[PET-OMAD-S (machine-learned potential)] In5Te6 (C2/m), (010) in-plane biaxial strain of -1.5%: mean atomic volume = 29.4 Å³ per atom
[PET-OMat-S (machine-learned potential)] W2V2CN3 (Cmmm): mean atomic volume = 9.7 Å³ per atom
[r2SCAN meta-GGA] LaPdAuSn2 (P4/nmm), +0.75% [110] uniaxial strain: mean atomic volume = 23.5 Å³ per atom
[MACE-MPA-0 (machine-learned potential)] Nd2ScNO3 (I4mm): mean atomic volume = 14.3 Å³ per atom
[r2SCAN+rVV10] C24F16N2 (P21/c): mean atomic volume = 11.4 Å³ per atom
[r2SCAN meta-GGA] kesterite Cu2ZnGeS4 (I-4), -3% uniaxial strain along [110]: mean atomic volume = 18.3 Å³ per atom
[PET-OMat-S (machine-learned potential)] In4BiAs2 (P1): mean atomic volume = 29.9 Å³ per atom
[r2SCAN meta-GGA] Sc2MnAgC (P4/mmm): mean atomic volume = 16.4 Å³ per atom